When Sc2O2BrCl (space group Pmm2) is calculated with r2SCAN+rVV10 shifted to the HSE06 gap, the static refractive index n(0) is 1.90, the high-frequency dielectric constant is 3.61, the index of refraction at 589 nm is 1.94, the birefringence Δn at long wavelengths is 0.136, the birefringence at a wavelength of 589 nm is 0.152 and the Abbe number is 33.
When Sc3Pd2Ga (space group P4/mmm) is calculated with r2SCAN meta-GGA, the formation energy from the elements is -0.8 eV atom⁻¹.
We ran r2SCAN meta-GGA on PdPt2Bi2 (space group R-3m) and found that its volume-normalized absorption cross section of a small nanosphere in water (400–700 nm) is 18 μm²/μm³ and its volume-normalized absorption cross section of a small nanosphere in water (700–1350 nm) is 3.7 μm²/μm³.
When Sc3Rh4Si4 (space group Immm) is calculated with r2SCAN meta-GGA, the formation energy from the elements is -1.1 eV atom⁻¹.